Computed values

Calculations on an O atom (in CHO2; bonded to C, and to Ga of the surface; accepting an H bond from O) of reacted HCOOH (split into CHO2 (on Ga) and H (on O)) on hydroxylated β-Ga2O3(010) surface with 5.8 terminal and 5.8 bridging OH groups per nm² (coverage 0.73 per nm²) with r²SCAN+rVV10 (remark: other products may be lower) yield a bond length d(O-C) of 1.28 Å, an O–Ga bond length to the surface of 2.03 Å, a hydrogen-bond distance to the H of the donor O–H group of 1.83 Å and a height above the topmost non-hydrogen atom of the adsorbate-free surface of -0.4 Å.
With r²SCAN+rVV10, we obtain for an O atom (bonded to C, and to Hf of the surface) of intact adsorbed Co(CO)3(NO) on amorphous HfO2 with 6.7 OH per nm² (coverage 0.84 per nm²) (remark: one small patch, and a learned potential made the glass) a bond length d(O-C) of 1.14 Å, an O–Hf bond length to the surface of 2.73 Å and a height above the topmost non-hydrogen atom of the adsorbate-free surface of -1.4 Å.
With r²SCAN+rVV10, we obtain for an O atom (in a molecule with no bond to the surface; bonded to C and Si; one of 4 alike) of intact adsorbed Si(OEt)4 on hydroxylated α-Al2O3(0001) termination with 15.3 μ-OH/nm² (coverage 0.73 per nm²) a bond length d(O-C) of 1.43 Å, a bond length d(O-Si) of 1.63 Å and a height above the topmost non-hydrogen atom of the adsorbate-free surface of 3.3 Å.
Calculations on an O atom (bonded to C; 4.7 Å above the adsorbate-free surface's top heavy atom) of intact adsorbed Mo(CO)6 on hydroxylated wurtzite ZnO(0001), with 5.6 bridging OH per nm² (coverage 0.92 per nm²) with r²SCAN+rVV10 (remark: the slab has an unscreened polarization field; a bond of the surface opens) yield a bond length d(O-C) of 1.15 Å.